Calculated properties

Q: What does r²SCAN give for cubic CdAc (Pm-3m, #221)?
A: The shortest Ac–Cd bond length is 3.53 Å.

Task: estimate the r2SCAN shifted to the HSE06 gap result for calcite-type scandium borate (R-3c, #167).
Answer: no(589 nm) 1.86 and index of refraction for c-polarized light (589 nm) 1.80
Experiment gives it a refractive index of 1.872 (calcite type, in the basal plane) and a refractive index of 1.78 (calcite type, along c).

Q: What does r²SCAN give for K4AgNp3O12 (Im-3m)?
A: The average volume per atom is 16 Å3/atom.

Task: estimate the r2SCAN+U result for monoclinic KLiMnCO7P (P21, #4).
Answer: n-type DOS effective mass 6.9 m₀, CB effective density of states at 300 K 4.5e+20 per cm³, energy distance to the next-lowest conduction band with the same spin orientation 0.00 eV, valence-band hole effective mass 12 m₀, mh* (DOS) 13 m₀ and hole effective density of states (Nv) at 300 K 1.2e+21 per cm³

Q: What does r²SCAN give for InGa2CrS6 (C2/c)?
A: The highest spin moment in any atom-centred sphere is 2.77 Bohr magnetons.

Task: estimate the r²SCAN result for ErAsSe (Pnma).
Answer: real dielectric function ε1(633 nm) 1.5 and dielectric loss factor ε″ at 633 nm wavelength 16

Task: estimate the r2SCAN+rVV10 result for rhombohedral HfEuSb2 (R-3m, #166).
Answer: calculated E_gap with SO coupling 0.00 eV

Task: estimate the r²SCAN result for monoclinic TiCrAgS4 (P2, #3).
Answer: highest spin moment in any atom-centred sphere 2.70 Bohr magnetons

Task: estimate the r2SCAN+rVV10 result for trigonal MgTlRbBr6 (P312, #149).
Answer: E(VB) − E(VB−1) 0.00 eV

Q: What does r²SCAN give for tetragonal AlCoZr4 (P4/mcc, #124)?
A: The mean atoms-in-molecules (AIM) charge on Zr is 0.78 e, the mean atoms-in-molecules (AIM) charge on Co is -1.84 e and the mean atoms-in-molecules (AIM) charge on Al is -1.26 e.

Q: What does r2SCAN+U shifted to the HSE06 gap give for triclinic Mg3Cr4P6O24 (P-1, #2)?
A: The static index of refraction (electronic only) is 1.75, the high-frequency dielectric constant is 3.06, the real refractive index (589 nm) is 1.77, the optical anisotropy Δn in the long-wavelength limit is 0.037, the Δn at 589 nm is 0.039 and the Abbe number (νd) is 45.

Task: estimate the r²SCAN result for rhombohedral Al3Pt4Mn (R-3m, #166).
Answer: DOS at EF 0.28 per eV per atom

Q: What does r²SCAN give for tetragonal InRh2Ta2 (I4/mmm, #139)?
A: The density of states at the Fermi level with spin-orbit coupling is 0.72 per eV per atom.

Task: estimate the r²SCAN result for rhombohedral ZnNi4Mn3 (R-3m, #166).
Answer: real dielectric function ε1(633 nm) -3.1 and dielectric loss factor ε″ at 633 nm wavelength 14

Q: What does r²SCAN give for orthorhombic RhZnF7 (Imma, #74)?
A: The stiffness matrix element C11 is 89.3 GPa, the stiffness matrix element C12 is 30.0 GPa, the stiffness matrix element C13 is 11.3 GPa, the stiffness matrix element C22 is 63.5 GPa, the stiffness matrix element C23 is 12.5 GPa and the stiffness matrix element C33 is 11.0 GPa.

Task: estimate the r2SCAN+rVV10 result for monoclinic PaTlNa2Te4 (P2/m, #10).
Answer: calculated minimum direct band gap 0.58 eV and calculated E_gap with SO coupling 0.17 eV